Computed values

[r2SCAN+rVV10] Pb2InSe2Cl (P6_3mc): crystallographic density Dx = 6.69 g/cm³, cohesive energy per atom = 3.34 eV atom⁻¹
[GGA-PBEsol] NbCoP2 (P-6m2): crystallographic density Dx = 6.56 g/cm³, density of states at the Fermi level = 0.46 per eV per atom
[r2SCAN meta-GGA] LiTi2Ga (Fm-3m): crystallographic density Dx = 4.55 g/cm³, formation energy with respect to competing phases = 161 meV per atom, cohesive energy per atom = 3.63 eV atom⁻¹, density of states at the Fermi level = 0.38 per eV per atom
[r2SCAN meta-GGA] TlCu4S3 (P4/mmm): crystallographic density Dx = 6.58 g/cm³, formation energy with respect to competing phases = 6 meV per atom, cohesive energy per atom = 3.62 eV atom⁻¹, density of states at the Fermi level = 0.45 per eV per atom
[r2SCAN+rVV10] LiBiTe2 (P3m1): crystallographic density Dx = 6.11 g/cm³, formation energy with respect to competing phases = 25 meV per atom, cohesive energy per atom = 2.88 eV atom⁻¹
[r2SCAN+rVV10] Th2Sb2AsS (P2_1/m): crystallographic density Dx = 8.77 g/cm³, formation energy with respect to competing phases = -16 meV per atom, cohesive energy per atom = 5.49 eV atom⁻¹, density of states at the Fermi level = 0.25 per eV per atom
[GGA-PBEsol] LiNiAl5 (P4/mmm): crystallographic density Dx = 3.10 g/cm³, density of states at the Fermi level = 0.32 per eV per atom
[r2SCAN meta-GGA] Sc2B (Pnma): crystallographic density Dx = 2.95 g/cm³, formation energy with respect to competing phases = 290 meV per atom, cohesive energy per atom = 4.91 eV atom⁻¹
[r2SCAN+rVV10] delta-HfN: crystallographic density Dx = 13.89 g/cm³, formation energy with respect to competing phases = 38 meV per atom, cohesive energy per atom = 7.71 eV atom⁻¹, density of states at the Fermi level = 0.30 per eV per atom [expt.: density = 13.8 g/cm³ (NaCl type, X-ray density), cohesive energy = 7.99 eV per atom (NaCl type)]
[r2SCAN+rVV10] CsNaO (Pmn21): crystallographic density Dx = 4.24 g/cm³, formation energy with respect to competing phases = 72 meV per atom, cohesive energy per atom = 2.80 eV atom⁻¹
[r2SCAN meta-GGA] MgNbN2 (P6_3/mmc): crystallographic density Dx = 5.82 g/cm³, formation energy with respect to competing phases = 12 meV per atom, cohesive energy per atom = 5.68 eV atom⁻¹, density of states at the Fermi level = 0.33 per eV per atom
[r2SCAN meta-GGA] NaNbMoO6 (P2_1): crystallographic density Dx = 4.43 g/cm³, formation energy with respect to competing phases = 42 meV per atom, cohesive energy per atom = 5.79 eV atom⁻¹
[r2SCAN meta-GGA] Dy4Ge3S12 (R3c): crystallographic density Dx = 5.08 g/cm³, formation energy with respect to competing phases = 19 meV per atom
[r2SCAN meta-GGA] TlAu2Te2 (I4/mmm): crystallographic density Dx = 10.27 g/cm³, formation energy with respect to competing phases = 144 meV per atom, cohesive energy per atom = 2.75 eV atom⁻¹, density of states at the Fermi level = 0.43 per eV per atom
[r2SCAN+rVV10] Pb4CdTe5 (I4): crystallographic density Dx = 7.96 g/cm³, cohesive energy per atom = 3.09 eV atom⁻¹
[GGA-PBEsol] La6InGa (P4/mmm): crystallographic density Dx = 7.17 g/cm³, density of states at the Fermi level = 1.39 per eV per atom
[r2SCAN+rVV10] Bi2In2Te3Se2 (R-3m): crystallographic density Dx = 6.71 g/cm³, formation energy with respect to competing phases = 29 meV per atom, cohesive energy per atom = 3.00 eV atom⁻¹
[r2SCAN meta-GGA] GeF2 (C222_1), spin-unpolarized: crystallographic density Dx = 3.28 g/cm³, cohesive energy per atom = 4.05 eV atom⁻¹ [expt.: GeF2 (P212121): cohesive energy = 4.19 eV per atom (heats of formation); GeF2 (orthorhombic, P212121): density = 3.64 g/cm³ (298 K)]
[r2SCAN meta-GGA] Ti36Al20N21 (P-3m1): crystallographic density Dx = 4.33 g/cm³, formation energy with respect to competing phases = 25 meV per atom, cohesive energy per atom = 5.74 eV atom⁻¹, density of states at the Fermi level = 0.37 per eV per atom
[r2SCAN+rVV10] HfTa2H4 (I4_1/a): crystallographic density Dx = 13.58 g/cm³, formation energy with respect to competing phases = 51 meV per atom, cohesive energy per atom = 4.99 eV atom⁻¹, density of states at the Fermi level = 0.33 per eV per atom
[r2SCAN meta-GGA] double perovskite Sr2MgWO6 (I4/m): crystallographic density Dx = 6.44 g/cm³, formation energy with respect to competing phases = -55 meV per atom, cohesive energy per atom = 6.05 eV atom⁻¹
[r2SCAN meta-GGA] Ba2BiVO6 (Cmc2_1): crystallographic density Dx = 5.56 g/cm³, formation energy with respect to competing phases = 44 meV per atom, cohesive energy per atom = 5.45 eV atom⁻¹
[r2SCAN meta-GGA] SrCu2Al (R-3m): crystallographic density Dx = 4.75 g/cm³, formation energy with respect to competing phases = -21 meV per atom, cohesive energy per atom = 3.55 eV atom⁻¹, density of states at the Fermi level = 0.44 per eV per atom
[r2SCAN+rVV10] RbKCl2 (Fm-3m): crystallographic density Dx = 2.92 g/cm³, formation energy with respect to competing phases = 23 meV per atom, cohesive energy per atom = 3.36 eV atom⁻¹ [expt.: K0.5Rb0.5Cl (alloy, rock salt, Fm-3m): density = 2.434 g/cm³ (300 K, X-ray density)]